Nb3Co2NiSi3 (P3m1) | DFT (PBEsol) | electronic DOS in a window of about ±0.2 eV centered on the Fermi energy: 0.522 states/eV per atom
intermetallic Ti<sub>2</sub>Ru<sub>3</sub>RhAl<sub>2</sub> (P4/mmm), +2% biaxial strain parallel to (001), zero out-of-plane strain | DFT (r2SCAN) | electronic DOS in a window of about ±0.2 eV centered on the Fermi energy: 0.335 states/eV per atom | average in-plane normal stress (+ tensile, − compressive): 9.667 GPa
Au3Sn (P-6m2), at 7.5 GPa | AM05 | electronic DOS in a window of about ±0.2 eV centered on the Fermi energy: 0.308 states/eV per atom | average Fermi velocity: 11.39 10⁵ m/s
Mg6SnAs (Amm2) | RPBE | electronic DOS in a window of about ±0.2 eV centered on the Fermi energy: 0.374 states/eV per atom
CsB<sub>2</sub>C<sub>6</sub> (Amm2) | WC (remark: doubtful: the k-mesh, or the interpolation on it, may be too coarse) | electronic DOS in a window of about ±0.2 eV centered on the Fermi energy: 0.233 states/eV per atom
Hf<sub>2</sub>Te<sub>2</sub>P, free-standing 2D crystal | DFT (r2SCAN) | electronic DOS in a window of about ±0.2 eV centered on the Fermi energy: 0.295 states/eV per atom
CoMnSeTe (P3m1), uniaxial strain ε = +1.5% along [0001] | AM05 | electronic DOS in a window of about ±0.2 eV centered on the Fermi energy: 0.829 states/eV per atom | average Fermi velocity: 2.993 10⁵ m/s | spin polarization near E<sub>F</sub>: -13.87 % | largest atomic spin magnetic moment: 3.308 μ_B
C15 Co<sub>2</sub>Hf (Fd-3m) | optB88-vdW | electronic DOS in a window of about ±0.2 eV centered on the Fermi energy: 1.409 states/eV per atom | spin polarization near E<sub>F</sub>: -5.22 % | largest atomic spin magnetic moment: 0.307 μ_B
VHfTaS6 (P3m1), -2% uniaxial strain along [1-100] | PBE+D3(BJ) | electronic DOS in a window of about ±0.2 eV centered on the Fermi energy: 0.345 states/eV per atom | spin polarization near E<sub>F</sub>: 29.61 % | largest atomic spin magnetic moment: 1.058 μ_B | E<sub>strain</sub>: 3.476 meV/atom | applied uniaxial stress (σ > 0 for tension): -2.890 GPa
MoZrGeSi<sub>3</sub> (Amm2) | DFT (PBEsol) | electronic DOS in a window of about ±0.2 eV centered on the Fermi energy: 0.399 states/eV per atom
Fe<sub>2</sub>OSeI<sub>2</sub> (P4mm) | DFT (r2SCAN) | electronic DOS in a window of about ±0.2 eV centered on the Fermi energy: 0.603 states/eV per atom | spin polarization near E<sub>F</sub>: 47.95 % | largest atomic spin magnetic moment: 2.899 μ_B
NbPF (Cmmm), uniaxially strained by -3.6% along [010], zero transverse strain | vdW-DF | electronic DOS in a window of about ±0.2 eV centered on the Fermi energy: 0.454 states/eV per atom
Ag2Cu2Al (R3m), +1.2% uniaxial strain along [0001] | BLYP (remark: doubtful: the k-mesh, or the interpolation on it, may be too coarse) | electronic DOS in a window of about ±0.2 eV centered on the Fermi energy: 0.286 states/eV per atom
WNbSSe<sub>3</sub> (P3m1), +1% biaxial strain parallel to (0001), zero out-of-plane strain | DFT-LDA | electronic DOS in a window of about ±0.2 eV centered on the Fermi energy: 0.467 states/eV per atom
Pb4Bi2PN (Amm2) | r²SCAN+SOC | electronic DOS in a window of about ±0.2 eV centered on the Fermi energy: 0.455 states/eV per atom
Si (Pm-3m), +2% biaxial strain in the (111) plane, other dimensions held | DFT-LDA | electronic DOS in a window of about ±0.2 eV centered on the Fermi energy: 0.446 states/eV per atom | average Fermi velocity: 12.86 10⁵ m/s | E<sub>strain</sub>: 9.290 meV/atom | average in-plane normal stress (+ tensile, − compressive): 4.481 GPa